Relaxed structures from a DFT study of N2H4 adsorbed on Ru(10-15) precovered with 1.8 (EtCp) per nm²

They can include metastable forms and reference structures, such as a clean host or a free molecule. Learned potentials proposed many of the starting structures, and made any amorphous part.

A slab (C21H31N2Ru100), relaxed in rev-vdW-DF2 with the first 50 atoms held:
154
Lattice="14.2115 0 0 -6.4626 11.9131 0 0 0 25" pbc="T T F"
Ru 7.378 0.919 6
Ru 6.086 3.301 6
Ru 4.793 5.684 6
Ru 3.501 8.067 6
Ru 2.208 10.449 6
Ru 0.273 0.148 6.134
Ru -1.02 2.53 6.134
Ru -2.312 4.913 6.134
Ru -3.605 7.296 6.134
Ru -4.897 9.678 6.134
Ru 4.793 1.058 6.803
Ru 3.501 3.441 6.803
Ru 2.208 5.824 6.803
Ru 0.916 8.206 6.803
Ru -0.377 10.589 6.803
Ru 11.899 0.287 6.937
Ru 10.607 2.67 6.937
Ru 9.314 5.053 6.937
Ru 8.022 7.435 6.937
Ru 6.729 9.818 6.937
Ru 2.208 1.198 7.607
Ru 0.916 3.581 7.607
Ru -0.377 5.963 7.607
Ru -1.669 8.346 7.607
Ru -2.962 10.729 7.607
Ru 9.314 0.427 7.741
Ru 8.022 2.81 7.741
Ru 6.729 5.192 7.741
Ru 5.437 7.575 7.741
Ru 4.144 9.957 7.741
Ru -0.377 1.338 8.411
Ru -1.669 3.72 8.411
Ru -2.962 6.103 8.411
Ru -4.254 8.485 8.411
Ru -5.547 10.868 8.411
Ru 6.729 0.567 8.544
Ru 5.437 2.949 8.544
Ru 4.144 5.332 8.544
Ru 2.852 7.714 8.544
Ru 1.559 10.097 8.544
Ru 11.25 1.477 9.214
Ru 9.957 3.86 9.214
Ru 8.665 6.242 9.214
Ru 7.372 8.625 9.214
Ru 6.08 11.008 9.214
Ru 4.144 0.706 9.348
Ru 2.852 3.089 9.348
Ru 1.559 5.471 9.348
Ru 0.267 7.854 9.348
Ru -1.026 10.237 9.348
Ru 8.669 1.621 10.015
Ru 7.372 3.998 10.034
Ru 6.088 6.386 10.013
Ru 4.793 8.772 10.002
Ru 3.5 11.147 10.01
Ru 1.558 0.849 10.127
Ru 0.275 3.224 10.126
Ru -1.012 5.617 10.111
Ru -2.306 8.002 10.128
Ru -3.603 10.382 10.116
Ru 6.083 1.755 10.774
Ru 4.792 4.144 10.785
Ru 3.494 6.527 10.788
Ru 2.206 8.905 10.795
Ru 0.913 11.295 10.786
Ru 11.895 3.378 10.934
Ru 10.586 5.734 10.949
Ru 9.294 8.128 10.945
Ru 8.012 10.507 10.944
Ru 13.163 0.98 10.969
Ru 3.443 1.878 11.606
Ru 2.175 4.263 11.638
Ru -0.394 9.046 11.625
Ru -1.692 11.407 11.638
Ru 10.577 1.114 11.722
Ru 9.301 3.501 11.714
Ru 8.009 5.889 11.711
Ru 0.893 6.663 11.659
Ru 6.712 8.256 11.714
Ru 5.403 10.648 11.715
Ru 0.875 2.017 12.336
Ru -0.369 4.433 12.301
Ru -1.722 6.802 12.323
Ru -2.987 9.153 12.33
Ru -4.266 11.563 12.315
Ru 7.981 1.205 12.47
Ru 5.377 6.044 12.456
Ru 4.09 8.39 12.477
Ru 2.797 10.778 12.474
Ru 6.702 3.648 12.59
Ru 12.569 2.255 13.148
Ru 11.307 4.582 13.144
Ru 10.019 6.984 13.091
Ru 5.393 1.393 13.227
Ru 2.891 6.199 13.221
Ru 8.732 9.356 13.155
Ru 7.426 11.699 13.151
Ru 4.127 3.818 13.256
Ru 1.637 8.566 13.278
Ru 0.309 10.954 13.261
H -0.633 8.202 14.452
H 5.389 8.608 14.581
H 8.374 5.502 14.692
C 7.108 2.936 14.783
C 6.601 4.279 14.792
H 0.34 5.409 14.844
H 8.162 2.678 14.896
H 6.879 6.404 14.879
N 0.19 8.574 14.975
C 6.042 1.994 15.144
C 11.454 2.372 15.073
C 10.739 3.654 15.076
C 5.153 4.191 15.115
C -4.976 10.328 15.115
C -5.733 11.594 15.117
H 10.957 1.412 15.222
H 9.671 3.752 15.248
C 7.398 5.488 15.216
N -0.089 9.985 15.23
C -1.369 2.66 15.342
C 4.824 2.789 15.277
H 1.493 3.25 15.292
C 8.293 9.254 15.308
C 6.972 9.823 15.342
C 7.085 11.253 15.287
H 1.185 0.634 15.387
C -2.511 4.689 15.353
H -3.913 10.274 15.35
H 4.263 10.678 15.384
C -1.219 4.081 15.454
H 12.758 0.004 15.63
C 5.709 9.064 15.555
H -0.614 1.958 15.685
C 0.055 4.811 15.74
H 4.65 4.993 15.662
H -2.733 5.703 15.685
H 8.528 8.25 15.661
H -1.02 10.11 15.655
H 6.247 1.114 15.76
H 3.927 2.426 15.781
H 0.304 8.044 15.851
H 0.63 10.326 15.877
C 1.233 3.923 16.127
C 4.547 9.889 16.099
H 5.917 8.197 16.209
H 3.664 9.245 16.232
H 2.123 4.535 16.338
H -0.148 5.555 16.536
C 7.606 5.521 16.737
H 1.011 3.316 17.019
H 8.188 6.406 17.039
H 8.151 4.627 17.08
H 4.792 10.355 17.067
H 6.643 5.552 17.271

A slab (C21H31N2Ru100), relaxed in rev-vdW-DF2 with the first 50 atoms held:
154
Lattice="14.2115 0 0 -6.4626 11.9131 0 0 0 25" pbc="T T F"
Ru 7.378 0.919 6
Ru 6.086 3.301 6
Ru 4.793 5.684 6
Ru 3.501 8.067 6
Ru 2.208 10.449 6
Ru 0.273 0.148 6.134
Ru -1.02 2.53 6.134
Ru -2.312 4.913 6.134
Ru -3.605 7.296 6.134
Ru -4.897 9.678 6.134
Ru 4.793 1.058 6.803
Ru 3.501 3.441 6.803
Ru 2.208 5.824 6.803
Ru 0.916 8.206 6.803
Ru -0.377 10.589 6.803
Ru 11.899 0.287 6.937
Ru 10.607 2.67 6.937
Ru 9.314 5.053 6.937
Ru 8.022 7.435 6.937
Ru 6.729 9.818 6.937
Ru 2.208 1.198 7.607
Ru 0.916 3.581 7.607
Ru -0.377 5.963 7.607
Ru -1.669 8.346 7.607
Ru -2.962 10.729 7.607
Ru 9.314 0.427 7.741
Ru 8.022 2.81 7.741
Ru 6.729 5.192 7.741
Ru 5.437 7.575 7.741
Ru 4.144 9.957 7.741
Ru -0.377 1.338 8.411
Ru -1.669 3.72 8.411
Ru -2.962 6.103 8.411
Ru -4.254 8.485 8.411
Ru -5.547 10.868 8.411
Ru 6.729 0.567 8.544
Ru 5.437 2.949 8.544
Ru 4.144 5.332 8.544
Ru 2.852 7.714 8.544
Ru 1.559 10.097 8.544
Ru 11.25 1.477 9.214
Ru 9.957 3.86 9.214
Ru 8.665 6.242 9.214
Ru 7.372 8.625 9.214
Ru 6.08 11.008 9.214
Ru 4.144 0.706 9.348
Ru 2.852 3.089 9.348
Ru 1.559 5.471 9.348
Ru 0.267 7.854 9.348
Ru -1.026 10.237 9.348
Ru 8.67 1.62 10.005
Ru 7.38 4.007 10.012
Ru 6.083 6.383 10.025
Ru 4.791 8.767 10.015
Ru 3.495 11.151 10.005
Ru 1.567 0.854 10.129
Ru 0.271 3.225 10.129
Ru -1.017 5.614 10.115
Ru -2.303 7.996 10.126
Ru -3.595 10.38 10.117
Ru 6.079 1.754 10.789
Ru 4.791 4.143 10.788
Ru 3.49 6.528 10.77
Ru 2.208 8.912 10.78
Ru 0.924 11.297 10.771
Ru 11.885 3.368 10.942
Ru 10.588 5.739 10.947
Ru 8.027 10.512 10.932
Ru 13.175 0.972 10.96
Ru 9.293 8.133 10.955
Ru 3.476 1.884 11.645
Ru 2.158 4.247 11.612
Ru 0.883 6.657 11.636
Ru -0.403 9.032 11.625
Ru -1.687 11.427 11.648
Ru 10.582 1.105 11.715
Ru 9.281 3.498 11.72
Ru 8.012 5.885 11.722
Ru 6.711 8.272 11.712
Ru 5.398 10.645 11.722
Ru 0.877 2.015 12.338
Ru -0.393 4.417 12.316
Ru -1.715 6.798 12.331
Ru -2.973 9.149 12.327
Ru -4.247 11.573 12.309
Ru 2.831 10.782 12.447
Ru 7.976 1.244 12.478
Ru 6.705 3.599 12.459
Ru 5.4 6.02 12.55
Ru 4.09 8.427 12.464
Ru 12.576 2.225 13.147
Ru 10.02 6.967 13.088
Ru 8.72 9.352 13.149
Ru 7.443 11.672 13.139
Ru 5.487 1.432 13.227
Ru 11.305 4.588 13.156
Ru 2.799 6.152 13.22
Ru 1.547 8.578 13.245
Ru 0.284 10.953 13.243
Ru 4.159 3.783 13.268
H 9.166 1.696 14.599
C 5.81 5.705 14.736
C 4.942 6.845 14.742
H 5.264 7.885 14.791
H 6.892 5.764 14.853
H 3.256 0.024 14.965
C 7.511 9.304 15.032
C 6.951 10.662 15.039
H 2.406 2.416 15.126
C -1.131 3.173 15.105
C -1.779 4.499 15.107
C 5.003 4.528 15.137
H 6.934 8.393 15.145
H 2.732 9.933 15.088
H 8.135 3.87 15.221
C 3.606 6.428 15.154
H 5.895 10.869 15.225
C 12.039 2.189 15.277
C 10.777 2.88 15.34
C 11.02 4.294 15.319
H -1.245 5.422 15.331
N 1.822 9.477 15.273
H -2.296 9.649 15.331
N 0.819 10.539 15.327
C -6.16 11.569 15.277
H -0.083 3.03 15.364
C 3.644 4.986 15.352
C 8.904 9.393 15.367
C -4.954 10.77 15.414
H 12.167 1.17 15.64
C 9.468 2.202 15.554
H 0.234 0.667 15.68
H 5.442 3.687 15.677
H 10.31 5.044 15.664
H 9.542 8.572 15.688
H -0.034 10.136 15.734
H 2.956 7.064 15.763
C -3.617 11.321 15.793
H 1.597 4.685 15.873
H 1.132 11.324 15.916
C 8.333 3.114 15.998
H 7.407 2.534 16.13
C 2.597 2.788 16.15
C 2.587 4.309 16.186
H 1.868 8.961 16.166
C -2.587 10.271 16.197
H 9.622 1.374 16.273
H 3.571 2.383 16.467
H 2.687 0.114 16.626
H -1.694 10.78 16.595
H 1.828 2.377 16.822
H 8.563 3.63 16.944
H -2.966 9.609 16.99
H 2.727 4.65 17.232

A slab (C21H31N2Ru100), relaxed in rev-vdW-DF2 with the first 50 atoms held:
154
Lattice="14.2115 0 0 -6.4626 11.9131 0 0 0 25" pbc="T T F"
Ru 7.378 0.919 6
Ru 6.086 3.301 6
Ru 4.793 5.684 6
Ru 3.501 8.067 6
Ru 2.208 10.449 6
Ru 0.273 0.148 6.134
Ru -1.02 2.53 6.134
Ru -2.312 4.913 6.134
Ru -3.605 7.296 6.134
Ru -4.897 9.678 6.134
Ru 4.793 1.058 6.803
Ru 3.501 3.441 6.803
Ru 2.208 5.824 6.803
Ru 0.916 8.206 6.803
Ru -0.377 10.589 6.803
Ru 11.899 0.287 6.937
Ru 10.607 2.67 6.937
Ru 9.314 5.053 6.937
Ru 8.022 7.435 6.937
Ru 6.729 9.818 6.937
Ru 2.208 1.198 7.607
Ru 0.916 3.581 7.607
Ru -0.377 5.963 7.607
Ru -1.669 8.346 7.607
Ru -2.962 10.729 7.607
Ru 9.314 0.427 7.741
Ru 8.022 2.81 7.741
Ru 6.729 5.192 7.741
Ru 5.437 7.575 7.741
Ru 4.144 9.957 7.741
Ru -0.377 1.338 8.411
Ru -1.669 3.72 8.411
Ru -2.962 6.103 8.411
Ru -4.254 8.485 8.411
Ru -5.547 10.868 8.411
Ru 6.729 0.567 8.544
Ru 5.437 2.949 8.544
Ru 4.144 5.332 8.544
Ru 2.852 7.714 8.544
Ru 1.559 10.097 8.544
Ru 11.25 1.477 9.214
Ru 9.957 3.86 9.214
Ru 8.665 6.242 9.214
Ru 7.372 8.625 9.214
Ru 6.08 11.008 9.214
Ru 4.144 0.706 9.348
Ru 2.852 3.089 9.348
Ru 1.559 5.471 9.348
Ru 0.267 7.854 9.348
Ru -1.026 10.237 9.348
Ru 8.672 1.62 10.01
Ru 7.375 4.006 10.006
Ru 6.082 6.381 10.005
Ru 4.792 8.77 10.017
Ru 3.498 11.15 10.027
Ru 1.576 0.847 10.128
Ru 0.279 3.234 10.118
Ru -1.017 5.62 10.133
Ru -2.313 7.989 10.129
Ru -3.604 10.381 10.115
Ru 6.083 1.763 10.786
Ru 4.805 4.146 10.778
Ru 3.502 6.527 10.779
Ru 2.204 8.91 10.788
Ru 0.907 11.296 10.768
Ru 13.169 0.991 10.945
Ru 11.903 3.362 10.921
Ru 10.586 5.742 10.947
Ru 9.294 8.13 10.943
Ru 8.003 10.507 10.952
Ru 3.486 1.878 11.64
Ru 2.188 4.274 11.629
Ru 0.894 6.649 11.641
Ru -0.426 9.006 11.61
Ru -1.702 11.419 11.637
Ru 10.598 1.123 11.718
Ru 9.272 3.494 11.721
Ru 7.993 5.871 11.718
Ru 6.692 8.261 11.725
Ru 5.423 10.644 11.721
Ru 0.918 2.006 12.316
Ru -0.366 4.429 12.324
Ru -1.712 6.781 12.334
Ru -2.98 9.182 12.313
Ru -4.303 11.558 12.328
Ru 7.968 1.274 12.465
Ru 6.684 3.621 12.472
Ru 5.404 6.016 12.468
Ru 4.113 8.354 12.464
Ru 2.816 10.793 12.548
Ru 11.291 4.514 13.117
Ru 10.002 6.989 13.144
Ru 7.422 11.734 13.086
Ru 5.477 1.439 13.22
Ru 12.619 2.215 13.16
Ru 4.164 3.768 13.245
Ru 8.728 9.358 13.158
Ru 0.219 10.925 13.223
Ru 2.871 6.166 13.254
Ru 1.572 8.55 13.268
H 6.615 6.559 14.666
C 3.231 10.524 14.727
H 9.078 0.764 14.829
C 2.316 11.628 14.752
H 4.309 10.627 14.854
H 1.543 1.937 15.112
C 11.521 2.175 15.136
C 10.956 3.528 15.111
C -0.938 3.64 15.094
C -2.152 4.46 15.139
C -3.636 7.952 15.073
C -4.268 9.286 15.072
C 2.469 9.309 15.092
H 0.069 4.055 15.153
C 0.984 11.179 15.18
H 13.821 0.263 15.252
H 10.944 1.275 15.341
C 12.952 2.258 15.307
N 4.152 4.491 15.332
C 9.526 6.983 15.288
H -2.582 7.806 15.313
H 5.649 8.744 15.287
C 8.536 9.102 15.328
C 1.088 9.716 15.274
H -3.718 10.204 15.276
H 9.92 3.739 15.384
H 5.038 5.014 15.354
N 3.066 5.47 15.364
C 8.276 7.692 15.369
H -1.832 11.605 15.371
H 2.194 4.936 15.471
H -2.159 5.469 15.553
C 6.955 7.049 15.617
H 2.931 8.489 15.643
H 9.652 5.965 15.658
H 7.85 9.864 15.695
H 6.636 1.151 15.766
H 0.345 9.111 15.796
C -0.359 1.195 15.885
C 6.625 0.105 16.137
C 1.096 1.617 16.071
H 4.113 3.848 16.136
C 5.871 8.014 16.082
H 3.158 6.11 16.168
H 7.099 6.224 16.341
H 4.934 7.479 16.302
C -1.283 11.557 16.328
H 1.7 0.777 16.446
H -1.336 10.52 16.695
H 1.17 2.444 16.797
H 13.43 0.867 16.854
H 6.166 8.557 16.993
H 7.138 0.12 17.12
H 4.657 0.282 17.057

A slab (C21H31N2Ru100), relaxed in rev-vdW-DF2 with the first 50 atoms held:
154
Lattice="14.2115 0 0 -6.4626 11.9131 0 0 0 25" pbc="T T F"
Ru 7.378 0.919 6
Ru 6.086 3.301 6
Ru 4.793 5.684 6
Ru 3.501 8.067 6
Ru 2.208 10.449 6
Ru 0.273 0.148 6.134
Ru -1.02 2.53 6.134
Ru -2.312 4.913 6.134
Ru -3.605 7.296 6.134
Ru -4.897 9.678 6.134
Ru 4.793 1.058 6.803
Ru 3.501 3.441 6.803
Ru 2.208 5.824 6.803
Ru 0.916 8.206 6.803
Ru -0.377 10.589 6.803
Ru 11.899 0.287 6.937
Ru 10.607 2.67 6.937
Ru 9.314 5.053 6.937
Ru 8.022 7.435 6.937
Ru 6.729 9.818 6.937
Ru 2.208 1.198 7.607
Ru 0.916 3.581 7.607
Ru -0.377 5.963 7.607
Ru -1.669 8.346 7.607
Ru -2.962 10.729 7.607
Ru 9.314 0.427 7.741
Ru 8.022 2.81 7.741
Ru 6.729 5.192 7.741
Ru 5.437 7.575 7.741
Ru 4.144 9.957 7.741
Ru -0.377 1.338 8.411
Ru -1.669 3.72 8.411
Ru -2.962 6.103 8.411
Ru -4.254 8.485 8.411
Ru -5.547 10.868 8.411
Ru 6.729 0.567 8.544
Ru 5.437 2.949 8.544
Ru 4.144 5.332 8.544
Ru 2.852 7.714 8.544
Ru 1.559 10.097 8.544
Ru 11.25 1.477 9.214
Ru 9.957 3.86 9.214
Ru 8.665 6.242 9.214
Ru 7.372 8.625 9.214
Ru 6.08 11.008 9.214
Ru 4.144 0.706 9.348
Ru 2.852 3.089 9.348
Ru 1.559 5.471 9.348
Ru 0.267 7.854 9.348
Ru -1.026 10.237 9.348
Ru 8.669 1.621 10.015
Ru 7.372 3.998 10.034
Ru 6.088 6.386 10.012
Ru 4.793 8.772 10.002
Ru 3.5 11.147 10.01
Ru 1.558 0.849 10.126
Ru 0.275 3.225 10.126
Ru -1.012 5.617 10.111
Ru -2.307 8.002 10.128
Ru -3.604 10.382 10.116
Ru 6.083 1.755 10.775
Ru 4.791 4.144 10.785
Ru 3.494 6.527 10.788
Ru 2.205 8.905 10.796
Ru 0.913 11.294 10.787
Ru 11.895 3.379 10.935
Ru 10.586 5.734 10.949
Ru 9.294 8.128 10.945
Ru 8.012 10.508 10.944
Ru 13.163 0.98 10.969
Ru 3.443 1.878 11.605
Ru 2.176 4.264 11.638
Ru -0.394 9.046 11.625
Ru -1.692 11.407 11.638
Ru 10.578 1.115 11.722
Ru 9.301 3.502 11.714
Ru 8.009 5.889 11.711
Ru 0.893 6.663 11.66
Ru 6.712 8.256 11.714
Ru 5.403 10.648 11.715
Ru 0.875 2.017 12.336
Ru -0.369 4.433 12.3
Ru -1.722 6.802 12.322
Ru -2.988 9.153 12.33
Ru -4.266 11.563 12.315
Ru 7.982 1.205 12.47
Ru 5.377 6.044 12.456
Ru 4.091 8.39 12.477
Ru 2.798 10.778 12.473
Ru 6.704 3.647 12.59
Ru 12.569 2.256 13.149
Ru 11.31 4.584 13.144
Ru 10.018 6.984 13.091
Ru 5.396 1.392 13.229
Ru 2.892 6.199 13.221
Ru 8.73 9.356 13.155
Ru 7.425 11.7 13.152
Ru 4.128 3.815 13.253
Ru 1.638 8.567 13.279
Ru 0.312 10.953 13.261
H -0.638 8.174 14.427
H 5.367 8.622 14.571
H 8.349 5.529 14.701
C 7.123 2.95 14.779
C 6.592 4.283 14.793
H 0.378 5.386 14.84
H 8.18 2.711 14.892
H 6.841 6.413 14.873
N 0.174 8.559 14.959
C 6.072 1.989 15.138
C 11.449 2.389 15.077
C 10.752 3.681 15.084
C 5.145 4.171 15.115
C -4.991 10.321 15.121
C -5.742 11.59 15.122
H 10.941 1.435 15.225
C 7.369 5.505 15.218
N -0.132 9.965 15.211
C -1.369 2.658 15.342
C 4.84 2.761 15.272
H 1.505 3.21 15.272
H 9.687 3.795 15.268
C 8.271 9.251 15.306
C 6.954 9.826 15.339
C 7.074 11.256 15.286
H 1.18 0.628 15.394
C -1.197 4.076 15.45
C -2.48 4.703 15.35
H -3.93 10.261 15.363
H 4.25 10.7 15.368
C 5.685 9.076 15.547
H 12.748 0.01 15.626
H -1.081 10.076 15.599
H -0.624 1.946 15.685
C 0.088 4.787 15.734
H 4.632 4.96 15.672
H -2.685 5.722 15.677
H 8.501 8.245 15.656
H 6.291 1.11 15.75
H 3.95 2.383 15.776
H 0.284 8.031 15.837
H 0.556 10.312 15.887
C 1.256 3.881 16.112
C 4.526 9.909 16.085
H 5.884 8.208 16.201
H 3.638 9.27 16.213
H 2.154 4.481 16.325
H -0.102 5.53 16.534
C 7.564 5.546 16.741
H 1.028 3.272 17.001
H 8.131 6.439 17.045
H 8.117 4.66 17.091
H 4.77 10.373 17.054
H 6.596 5.566 17.266
